DFT results

With HSE12s, we obtain for CoMo (space group P4/mmm) a density of states within about 0.4 eV of the Fermi level of 0.504 states/eV per atom.
Calculations on TaNbRh4Al6 (space group I4/mmm) with r2SCAN meta-GGA yield a density of states within about 0.4 eV of the Fermi level of 0.345 states/eV per atom.
With LDA (VWN), we obtain for Ti2RuSi2 (space group C2/m) a density of states within about 0.4 eV of the Fermi level of 0.732 states/eV per atom.
With rev-vdW-DF2, we obtain for AlCr2C (space group C2/m) a density of states within about 0.4 eV of the Fermi level of 0.884 states/eV per atom, a spin polarisation near the Fermi level of -14.46 % and a largest spin moment on one atom of 0.651 μB.
Calculations on TiTaB4 (space group Pmmm) (periodic 1/1 multilayer) with r2SCAN meta-GGA yield a density of states within about 0.4 eV of the Fermi level of 0.232 states/eV per atom, a Drude plasma energy (mean over directions) of 7.066 eV and a resistivity times mean free path, ρλ (mean over directions) of 8.603 10⁻¹⁶ Ω m².
Calculations on WMoTi6Ge4 (space group C2/m) with r2SCAN+SOC yield a density of states within about 0.4 eV of the Fermi level of 0.663 states/eV per atom.
Calculations on AlB2-type ScB2 with DFT (PBEsol) yield a density of states within about 0.4 eV of the Fermi level of 0.295 states/eV per atom, a Drude plasma energy (mean over directions) of 5.664 eV, a Drude plasma energy (in the basal plane) of 5.789 eV, a Drude plasma energy (along c) of 5.406 eV, a resistivity times mean free path, ρλ (mean over directions) of 9.666 10⁻¹⁶ Ω m² and a resistivity times mean free path, ρλ (in the basal plane) of 9.163 10⁻¹⁶ Ω m².
Calculations on Os2LaSi2 (space group I4/mmm) with LDA+U+SOC yield a density of states within about 0.4 eV of the Fermi level of 0.544 states/eV per atom.
Calculations on Al6PtNiRh4 (space group I4/mmm) with HSE06 hybrid DFT yield a density of states within about 0.4 eV of the Fermi level of 0.305 states/eV per atom and a highest zone-centre vibration of the computed cell of 375.7 cm⁻¹.
Calculations on HgMgNi4Fe2N2 (space group I4/mmm) with DFT-LDA yield a density of states within about 0.4 eV of the Fermi level of 0.917 states/eV per atom, a spin polarisation near the Fermi level of -23.10 % and a largest spin moment on one atom of 1.802 μB.
With HSE06 hybrid DFT, we obtain for Sc2AsS (space group C2/m) a density of states within about 0.4 eV of the Fermi level of 0.331 states/eV per atom.
With DFT (PBEsol), we obtain for Sn2VTa (space group I4mm) a density of states within about 0.4 eV of the Fermi level of 0.794 states/eV per atom, a highest zone-centre vibration of the computed cell of 265.6 cm⁻¹ and an energy of mixing from VSn and TaSn in the I4/mmm structure of 16.69 meV/atom.
With r2SCAN+D3(BJ), we obtain for BiHf2Zn2Sb (space group Imma) a density of states within about 0.4 eV of the Fermi level of 0.373 states/eV per atom.
With HSE06+D3(BJ), we obtain for Bi3S3Se2 (space group I4/mmm) (remark: doubtful: this method may have relaxed the cell to another structure than the given one) a density of states within about 0.4 eV of the Fermi level of 0.258 states/eV per atom.
Calculations on ZnLaAs (space group Cmcm) with HSE06 hybrid DFT yield a density of states within about 0.4 eV of the Fermi level of 0.267 states/eV per atom.
With HSE06 hybrid DFT, we obtain for GaAu2Nb (space group Cmmm) a density of states within about 0.4 eV of the Fermi level of 0.405 states/eV per atom.
Calculations on InHf3 (space group Fmmm) with HISS (remark: doubtful: the average over energy may be far from the value at the Fermi level itself, and can even change the other way) yield a density of states within about 0.4 eV of the Fermi level of 0.552 states/eV per atom.
Calculations on WNb3O8 (space group Pm-3m) (+2.4% [111] uniaxial strain) with HSE06 hybrid DFT yield a density of states within about 0.4 eV of the Fermi level of 0.694 states/eV per atom, an energy relative to the unstrained cell of 1.413 meV/atom and a uniaxial stress, positive in tension of 3.231 GPa.
Calculations on Co4CuAgAl4 (space group Pm) with MS-B86bl yield a density of states within about 0.4 eV of the Fermi level of 0.575 states/eV per atom, a spin polarisation near the Fermi level of -28.19 % and a largest spin moment on one atom of 1.372 μB.
Calculations on TiZrHf4N4 (space group P2/m) with DFT (PBEsol) yield a density of states within about 0.4 eV of the Fermi level of 0.495 states/eV per atom, a shear modulus (Hill average) of 127.7 GPa, a Young's modulus (Hill average) of 318.4 GPa, a highest zone-centre vibration of the computed cell of 560.1 cm⁻¹, an energy of mixing from Hf2ZrN2 and Hf2TiN2 in the R-3m structure of 12.17 meV/atom and a Poisson's ratio (Hill average) of 0.247.
Calculations on GePb2 (space group P3m1) with SCAN+rVV10 yield a density of states within about 0.4 eV of the Fermi level of 0.271 states/eV per atom.
Calculations on In3Nb2HfTi6 (space group Cmmm) ((001) plane strained biaxially by +1.2%) with DFT (PBEsol) yield a density of states within about 0.4 eV of the Fermi level of 1.210 states/eV per atom, an energy relative to the unstrained cell of 2.347 meV/atom and a mean in-plane stress, positive in tension of 1.777 GPa.
Calculations on FeTe (space group P63/mmc) with r2SCAN+rVV10 yield a density of states within about 0.4 eV of the Fermi level of 0.926 states/eV per atom, a spin polarisation near the Fermi level of -47.95 % and a largest spin moment on one atom of 2.790 μB. Experiment gives FeTe (P4/nmm) an ordered moment of 2 μB (for Fe).
With AM05, we obtain for Zn3Ru2CuTi6 (space group Cmmm) a density of states within about 0.4 eV of the Fermi level of 0.743 states/eV per atom.
Calculations on Hf2Sb (space group Fmmm) with optB88-vdW yield a density of states within about 0.4 eV of the Fermi level of 0.659 states/eV per atom.
Calculations on Y4Fe4B3C (space group I4mm) with HSE06 hybrid DFT yield a density of states within about 0.4 eV of the Fermi level of 0.465 states/eV per atom, a spin polarisation near the Fermi level of -2.87 %, a largest spin moment on one atom of 2.399 μB and an energy of mixing from YFeB and YFeC in the P4/nmm structure of -28.58 meV/atom.
Calculations on GaTa2ZrC2 (space group P63mc) with HISS yield a density of states within about 0.4 eV of the Fermi level of 0.249 states/eV per atom.
Calculations on Sn6AuNi5 (space group R-3) (pressurized to 8 GPa) with HSE06 hybrid DFT yield a density of states within about 0.4 eV of the Fermi level of 0.339 states/eV per atom.
With HSE06 hybrid DFT, we obtain for In4Rh3Ir (space group Im-3m) a density of states within about 0.4 eV of the Fermi level of 0.329 states/eV per atom, a highest zone-centre vibration of the computed cell of 207.0 cm⁻¹ and an energy of mixing from RhIn and IrIn in the Pm-3m structure of -8.320 meV/atom.
With DFT (PBEsol), we obtain for Ga3Mo3Nb3Ti2Sc (space group Cmm2) (remark: doubtful: it relaxed to a cell whose proportions differ from the given one's by over 8%) a density of states within about 0.4 eV of the Fermi level of 0.570 states/eV per atom, a shear modulus (Hill average) of 75.37 GPa, a Young's modulus (Hill average) of 195.7 GPa, a highest zone-centre vibration of the computed cell of 289.8 cm⁻¹, an energy of mixing from TiNbMoGa and ScNbMoGa in the P4mm structure of 5.368 meV/atom and a Poisson's ratio (Hill average) of 0.298.
Calculations on NiCuCo2Zr8 (space group P422) with HSE03 yield a density of states within about 0.4 eV of the Fermi level of 0.909 states/eV per atom.
With N12, we obtain for MoTi2C2Si (space group P63mc) a density of states within about 0.4 eV of the Fermi level of 0.384 states/eV per atom.